| Formula | Symmetry | Case | Theory | Emission linewidth at 300 K for electron capture by the 0 charge state [eV] |
|---|---|---|---|---|
| lutetium tungsten oxide (Lu₂WO₆) | P2₁2₁2₁ | niobium dopant on a tungsten site | r2SCAN with HSE06 band edges | 0.66 |